## wurtzite aluminium nitride, complex formed by C at the N position and Hf at the Al position (C_N–Hf_Al), charge +1, spin 1/2, about C3v symmetry, nucleus: N with 4 Al at 1.90 to 1.95 Å, 5.09 Å from the atom with the most spin
PBEsol on HSE06 geometries results
isotropic hyperfine parameter A_iso of ¹⁴N: 0.26 MHz
¹⁴N anisotropic hyperfine constant b (A∥ = a + 2b): 0.53 MHz
e²Qq/h (¹⁴N): 0.48 MHz
site spin magnetisation (Voronoi-cell integration): 0.010 electrons

## h-BN (P63/mmc), Be on B's site next to C on N's site, at the measured lattice, charge +1, spin 1/2, about Cs symmetry, nucleus: N with 2 B at 1.46 Å and 1 Be at 1.67 Å, with the most spin, mean of 2 alike
HSE06 results
isotropic hyperfine parameter A_iso of ¹⁴N: 28.1 MHz
¹⁴N anisotropic hyperfine constant b (A∥ = a + 2b): 23.4 MHz
e²Qq/h (¹⁴N): 2.89 MHz
asymmetry parameter η: 0.47
site spin magnetisation (Voronoi-cell integration): 0.452 electrons
integrated s spin density inside the atomic PAW sphere: 0.016 electrons

## wurtzite gallium mononitride (P6_3mc), K at the Ga position (K_Ga), charge +1, spin 3/2, about Cs symmetry, nucleus: N with 4 Ga at 1.94 to 1.95 Å, 2.87 Å from the atom with the most spin, mean of 3 alike
r2SCAN on HSE06 geometries results
remark: a state with opposed spins is lower; the ground state is unsure; in a test radical the isotropic part was over 25% off the all-electron value
isotropic hyperfine parameter A_iso of ¹⁴N: 1.92 MHz
¹⁴N anisotropic hyperfine constant b (A∥ = a + 2b): 1.00 MHz

## β-trisilicon tetranitride (P6_3/m), Pd at the Si position (Pd_Si), charge +1, spin 1/2, about Cs symmetry, nucleus: N with 2 Si at 1.75 Å and 1 Pd at 1.98 Å, 1.98 Å from the atom with the most spin
PBEsol on HSE06 geometries results
isotropic hyperfine parameter A_iso of ¹⁴N: 3.56 MHz
¹⁴N anisotropic hyperfine constant b (A∥ = a + 2b): 8.32 MHz
e²Qq/h (¹⁴N): 3.42 MHz
site spin magnetisation (Voronoi-cell integration): 0.155 electrons